Simulation summary

Calculations on cubic iridium (Fm-3m) (stretched along [111] with all other stress components relaxed to a constant 8 GPa hydrostatic pressure, stress and strain in excess of their hydrostatic values) with DFT (r2SCAN) yield a spacing of the Ir-Ir neighbours stretched most by the load at 0% strain in tension of 2.700 Å, a spacing of the Ir-Ir neighbours stretched most by the load at 1% strain in tension of 2.716 Å, a spacing of the Ir-Ir neighbours stretched most by the load at 2.5% strain in tension of 2.741 Å, a spacing of the Ir-Ir neighbours stretched most by the load at 5% strain in tension of 2.783 Å and a spacing of the Ir-Ir neighbours stretched most by the load at 7.5% strain in tension of 2.826 Å.